Computed values

With SCAN, we obtain for Mn₂CoCuSb₂ (#160) an electronic DOS in a window of about ±0.2 eV centered on the Fermi energy of 0.325 states/eV per atom, a spin polarisation in the vicinity of the Fermi level of 69.32 % and a largest local magnetic moment (spin contribution) of 4.032 μ_B.
Calculations on PtRhCo₂ (#166) with r2SCAN yield an electronic DOS in a window of about ±0.2 eV centered on the Fermi energy of 1.031 states/eV per atom, an average v_F of 3.667 10⁵ m/s, a spin polarisation in the vicinity of the Fermi level of -67.97 % and a largest local magnetic moment (spin contribution) of 2.075 μ_B.
Calculations on Rh₃Si₂ (#164) (+2% biaxial strain in (0001), no Poisson relaxation) with r2SCAN yield an electronic DOS in a window of about ±0.2 eV centered on the Fermi energy of 0.239 states/eV per atom, a strain energy per atom of 17.48 meV per atom and an average in-plane stress (tensile positive) of 9.638 GPa.
With r2SCAN, we obtain for Sr₂CrSnO₆ (#225) an electronic DOS in a window of about ±0.2 eV centered on the Fermi energy of 0.429 states/eV per atom, a spin polarisation in the vicinity of the Fermi level of 100 % and a largest local magnetic moment (spin contribution) of 2.086 μ_B.